DFT results

triclinic AsO8SbSc2 (space group P-1) / SevenNet-l3i5 (machine-learned potential) / formation energy per atom: -2.23 eV per atom
Ca4PdIn (space group C2/c) / r2SCAN+SOC (remark: doubtful: it includes the strain energy of another functional's geometry) / formation energy per atom: -0.47 eV per atom
Sr3MgPd3 (space group Cmcm) / r2SCAN+SOC (remark: doubtful: it includes the strain energy of another functional's geometry) / formation energy per atom: -0.59 eV per atom
monoclinic BaGeO4Sr (space group P21/m) / HSE06 hybrid DFT / formation energy per atom: -2.53 eV per atom
A15 IrTi3 / PET-OMat-S (machine-learned potential) / formation energy per atom: -0.61 eV per atom
Cu4ZnCdPb2Te8 (space group Amm2) / MS0 (remark: doubtful: it includes the strain energy of another functional's geometry) / formation energy per atom: -0.18 eV per atom
monoclinic Ba3Cu4Sb4 (space group C2/m) / WC (remark: doubtful: it includes the strain energy of another functional's geometry) / formation energy per atom: -0.58 eV per atom
tetragonal BiGa2Ge (space group I-42d) / r2SCAN+SOC (remark: doubtful: it includes the strain energy of another functional's geometry) / formation energy per atom: 0.06 eV per atom